Crystal & Space group & Theory & Result \\
\hline
Fm-3m Mg2Si(111) on Fm-3m Na2S(111) & - & r2SCAN+rVV10 with HSE06 band edges & valence band offset of Mg2Si with respect to Na2S 2.84 eV; conduction band offset of Mg2Si with respect to Na2S -0.204 eV \\
Pa2VS6 & P21/c & r2SCAN+rVV10 & volumetric mass density 6.49 g/cm3; signed distance to the hull of all other phases (positive above) -29 meV/atom; cohesion energy 5.85 eV per atom \\
Li(110) grown on HfGe2(021), lattice match 3 & - & r2SCAN+rVV10 & interface separation energy 1.81 J/m2; shortest interatomic distance across the interface 2.47 angstrom; ΔΦ (Li relative to HfGe2) -1.43 eV \\
Ge(110) on top of CuAlSe2(110) & - & r2SCAN+rVV10 with HSE06 band edges & valence band offset of Ge with respect to CuAlSe2 1.40 eV; conduction band offset of Ge with respect to CuAlSe2 -0.238 eV \\
K2HgO2(001) on top of SrO(100) & - & r2SCAN+rVV10 with HSE06 band edges & valence band offset of K2HgO2 with respect to SrO 0.400 eV; conduction band offset of K2HgO2 with respect to SrO -1.09 eV \\
VNi3(001) grown on PtS(101) & - & r2SCAN+rVV10 & shortest interatomic distance across the interface 2.11 angstrom; dipole-induced potential shift at the interface -0.561 eV \\
Ca(110) grown on LaCd(110) & - & r2SCAN+rVV10 & interface separation energy 1.40 J/m2; shortest interatomic distance across the interface 3.24 angstrom; ΔΦ (Ca relative to LaCd) -0.281 eV \\
Cu(100) grown on ZrSiS(001), lattice match 2 & - & r2SCAN+rVV10 & interface separation energy 1.44 J/m2; shortest interatomic distance across the interface 2.20 angstrom; ΔΦ (Cu relative to ZrSiS) -0.242 eV \\